Computed values

Q: What does a collision-limit estimate on PBE0-D3(BJ) give for the gas-phase reaction Ti(MeCp)(OEt)3 → Ti(MeCp)(OEt)2 + OEt (remark: not checked against measurements)?
A: The log10(k∞,max/s⁻¹) at 200 °C is -16.3, the log10(k∞,max/s⁻¹) at 300 °C is -9.7 and the log10(k∞,max/s⁻¹) at 400 °C is -5.2.

Task: estimate the a collision-limit estimate on ωB97M-V//PBE0-D3(BJ) result for the gas-phase reaction Co2(CO)8 → 2 Co(CO)4 (remark: not checked against measurements; unsure, as CCSD(T) disagrees; the dimer is a loose pair; at the collision or kT/h limit).
Answer: log10(k∞,max/s⁻¹) at 200 °C 13.0, log10(k∞,max/s⁻¹) at 300 °C 13.1 and log10(k∞,max/s⁻¹) at 400 °C 13.1

Task: estimate the a collision-limit estimate on r2SCAN-D4//PBE0-D3(BJ) result for the gas-phase reaction AlCl2(OSiMe3) → AlCl2 + OSiMe3 (remark: not checked against measurements).
Answer: log10(k∞,max/s⁻¹) at 200 °C -38.7, log10(k∞,max/s⁻¹) at 300 °C -28.6 and log10(k∞,max/s⁻¹) at 400 °C -21.4

Task: estimate the a collision-limit estimate on r2SCAN-D4//PBE0-D3(BJ) result for the gas-phase reaction AlMe2(hfac) → AlMe2 + hfac (hfac: hexafluoroacetylacetonato) (remark: not checked against measurements).
Answer: log10(k∞,max/s⁻¹) at 200 °C -42.0, log10(k∞,max/s⁻¹) at 300 °C -31.0 and log10(k∞,max/s⁻¹) at 400 °C -23.2

Task: estimate the a collision-limit estimate on ωB97M-V//PBE0-D3(BJ) result for the gas-phase reaction Pt(CO)3(SMe2) → Pt(CO)2(SMe2) + CO (remark: not checked against measurements).
Answer: log10(k∞,max/s⁻¹) at 200 °C 11.7 and log10(k∞,max/s⁻¹) at 300 °C 12.7

Task: estimate the a collision-limit estimate on ωB97M(2)//PBE0-D3(BJ) result for the gas-phase reaction [HfCl4]2 → 2 HfCl4 (remark: not checked against measurements).
Answer: log10(k∞,max/s⁻¹) at 200 °C 12.9

Task: estimate the a collision-limit estimate on CCSD(T)//PBE0-D3(BJ) result for the gas-phase reaction Hf(CF3)(OMe)3 → Hf(CF3)(OMe)2 + OMe (remark: not checked against measurements; a species has a lower, rearranged form).
Answer: log10(k∞,max/s⁻¹) at 200 °C -38.8, log10(k∞,max/s⁻¹) at 300 °C -28.5 and log10(k∞,max/s⁻¹) at 400 °C -21.2

Q: What does a collision-limit estimate on ωB97M-V//PBE0-D3(BJ) give for the gas-phase reaction Bi(vinyl)3 → Bi(vinyl)2 + vinyl (remark: not checked against measurements)?
A: The log10(k∞,max/s⁻¹) at 200 °C is -6.3, the log10(k∞,max/s⁻¹) at 300 °C is -1.8 and the log10(k∞,max/s⁻¹) at 400 °C is 1.3.

Task: estimate the a collision-limit estimate on PBE0-D3(BJ) result for the gas-phase reaction TiF → Ti + F (remark: not checked against measurements; a ground state's spin is unsure).
Answer: log10(k∞,max/s⁻¹) at 200 °C -49.8, log10(k∞,max/s⁻¹) at 300 °C -38.4 and log10(k∞,max/s⁻¹) at 400 °C -30.4

Task: estimate the a collision-limit estimate on PBE0-D3(BJ) result for the gas-phase reaction [YCl3]2 → 2 YCl3 (remark: not checked against measurements).
Answer: log10(k∞,max/s⁻¹) at 200 °C -4.4, log10(k∞,max/s⁻¹) at 300 °C -0.4 and log10(k∞,max/s⁻¹) at 400 °C 2.4

Q: What does a collision-limit estimate on PBE0-D3(BJ) give for the gas-phase reaction SiEt → Si + Et (remark: not checked against measurements)?
A: The log10(k∞,max/s⁻¹) at 200 °C is -13.1, the log10(k∞,max/s⁻¹) at 300 °C is -7.9 and the log10(k∞,max/s⁻¹) at 400 °C is -4.2.

Task: estimate the a collision-limit estimate on PBE0-D3(BJ) result for the gas-phase reaction In(OiPr) → In + OiPr (remark: not checked against measurements; spin-orbit coupling is treated only roughly).
Answer: log10(k∞,max/s⁻¹) at 200 °C -19.8, log10(k∞,max/s⁻¹) at 300 °C -13.6 and log10(k∞,max/s⁻¹) at 400 °C -9.1

Q: What does a collision-limit estimate on r2SCAN-D4//PBE0-D3(BJ) give for the gas-phase reaction ScEtCl2 → ScCl2 + Et (remark: not checked against measurements)?
A: The log10(k∞,max/s⁻¹) at 200 °C is -10.2, the log10(k∞,max/s⁻¹) at 300 °C is -5.0 and the log10(k∞,max/s⁻¹) at 400 °C is -1.5.

Task: estimate the a collision-limit estimate on PBE0-D3(BJ) result for the gas-phase reaction OsO3 → OsO2 + O (remark: not checked against measurements).
Answer: log10(k∞,max/s⁻¹) at 200 °C -45.7, log10(k∞,max/s⁻¹) at 300 °C -34.5 and log10(k∞,max/s⁻¹) at 400 °C -26.7

Q: What does a collision-limit estimate on CCSD(T)//PBE0-D3(BJ) give for the gas-phase reaction BCl3(SMe2) → BCl3 + Me2S (remark: not checked against measurements)?
A: The log10(k∞,max/s⁻¹) at 200 °C is 11.3 and the log10(k∞,max/s⁻¹) at 300 °C is 12.4.

Task: estimate the a collision-limit estimate on ωB97M-V//PBE0-D3(BJ) result for the gas-phase reaction WCl5(NiPr2) → WCl5 + NiPr2 (remark: not checked against measurements; unsure, as CCSD(T) disagrees; spin-orbit coupling is treated only roughly).
Answer: log10(k∞,max/s⁻¹) at 200 °C 3.9, log10(k∞,max/s⁻¹) at 300 °C 6.8 and log10(k∞,max/s⁻¹) at 400 °C 8.8

Task: estimate the a collision-limit estimate on ωB97M(2)//PBE0-D3(BJ) result for the gas-phase reaction [SiCl2]2 → 2 SiCl2 (remark: not checked against measurements).
Answer: log10(k∞,max/s⁻¹) at 200 °C 8.5, log10(k∞,max/s⁻¹) at 300 °C 10.1 and log10(k∞,max/s⁻¹) at 400 °C 11.3

Q: What does a collision-limit estimate on ωB97M-V//PBE0-D3(BJ) give for the gas-phase reaction RhCp(CO)2 → RhCp(CO) + CO (remark: not checked against measurements; a ground state's spin is unsure)?
A: The log10(k∞,max/s⁻¹) at 200 °C is -5.1, the log10(k∞,max/s⁻¹) at 300 °C is -1.1 and the log10(k∞,max/s⁻¹) at 400 °C is 1.8.

Task: estimate the a collision-limit estimate on ωB97M-V//PBE0-D3(BJ) result for the gas-phase reaction [Pb(NEt2)2]2 → 2 Pb(NEt2)2 (remark: not checked against measurements).
Answer: log10(k∞,max/s⁻¹) at 200 °C 4.5, log10(k∞,max/s⁻¹) at 300 °C 7.4 and log10(k∞,max/s⁻¹) at 400 °C 9.4

Q: What does a collision-limit estimate on PBE0-D3(BJ) give for the gas-phase reaction LuEt3 → LuEt2 + Et (remark: not checked against measurements)?
A: The log10(k∞,max/s⁻¹) at 200 °C is -7.2, the log10(k∞,max/s⁻¹) at 300 °C is -2.4 and the log10(k∞,max/s⁻¹) at 400 °C is 1.0.

Q: What does a collision-limit estimate on CCSD(T)//PBE0-D3(BJ) give for the gas-phase reaction Mo(C6H6)(CO)3 → Mo(C6H6)(CO)2 + CO (remark: not checked against measurements)?
A: The log10(k∞,max/s⁻¹) at 200 °C is -4.7, the log10(k∞,max/s⁻¹) at 300 °C is -0.7 and the log10(k∞,max/s⁻¹) at 400 °C is 2.1.

Task: estimate the a collision-limit estimate on ωB97M(2)//PBE0-D3(BJ) result for the gas-phase reaction W(NtBu)2(NH2)2 → W(NtBu)2(NH2) + NH2 (remark: not checked against measurements).
Answer: log10(k∞,max/s⁻¹) at 200 °C -25.5, log10(k∞,max/s⁻¹) at 300 °C -17.9 and log10(k∞,max/s⁻¹) at 400 °C -12.5

Task: estimate the a collision-limit estimate on PBE0-D3(BJ) result for the gas-phase reaction AsH2(NCO) → AsH2 + NCO (remark: not checked against measurements).
Answer: log10(k∞,max/s⁻¹) at 200 °C -16.4, log10(k∞,max/s⁻¹) at 300 °C -10.5 and log10(k∞,max/s⁻¹) at 400 °C -6.3

Task: estimate the a collision-limit estimate on ωB97M(2)//PBE0-D3(BJ) result for the gas-phase reaction [Hf(NHMe)4]2 → 2 Hf(NHMe)4 (remark: not checked against measurements).
Answer: log10(k∞,max/s⁻¹) at 200 °C 2.1, log10(k∞,max/s⁻¹) at 300 °C 5.6 and log10(k∞,max/s⁻¹) at 400 °C 8.0